{"formula": "TiCu", "sg": "P63/mmc", "xc": "rVV10", "remark": "without LO-TO splitting", "highest phonon wavenumber at q = 0 (without LO–TO splitting) [cm⁻¹]": 295}
{"formula": "Co3Ti3Ge2Si", "sg": "P-6", "case": "+1% isotropic strain within the (0001) plane", "xc": "DFT (PBEsol)", "out-of-plane strain normal to (0001) [%]": -1.013}